| Formula | Symmetry | Case | Theory | Remark | Volume [Å³ per atom] |
|---|---|---|---|---|---|
| Ni6InSn5 | R32 | - | MACE-MPA-0 (machine-learned potential) | - | 17.7 |
| tetragonal GaAlPN | I4̄m2 | - | r²SCAN | - | 12.9 |
| TaW2NbP4 | P-6m2 | - | PBEsol | - | 14.8 |
| rhombohedral SnPb₃STe₃ | R3m | +2% [0001] uniaxial strain | AM05 | - | 31.2 |
| cubic Ru₂MnAs | Fm3̄m | - | HSE06 | - | 13.4 |
| tetragonal EuSb₂O₄I | P4/mmm | - | MACE-MPA-0 (machine-learned potential) | - | 18.2 |
| hexagonal Al₃InTe₄ | P6₃mc | - | PET-MAD-S 1.6+D3(BJ) (machine-learned potential) | - | 32.2 |
| tetragonal Pt₂BaAs | I4̄2d | - | PET-OMat-S (machine-learned potential) | - | 28.6 |
| tetragonal AlB₃N₄ | P4̄m2 | -1.5% [110] uniaxial strain | GFN1-xTB (tight binding) | - | 7.1 |
| cubic InPt₂Ti | Fm3̄m | - | GAM | - | 17.2 |
| Si2S3O | C2 | - | r2SCAN+D3(BJ)-ATM | - | 20.1 |
| Ti4GaB2S | P-6m2 | - | PBEsol | - | 13.6 |
| trigonal Al₃ScN₄ | P3m1 | (0001) biaxial strain, ε = -1% | PBEsol | - | 11.2 |
| H2HgF4 | C2/m | at 3 GPa | HSE06+D3 | - | 10.6 |
| tetragonal PbCdSb₂ | I4̄2d | - | PBEsol | - | 35.8 |
| orthorhombic Cd₂OS | Pnma | - | r2SCAN+rVV10 | doubtful: it relaxed to a cell whose proportions differ from the given one's by over 8% | 18.3 |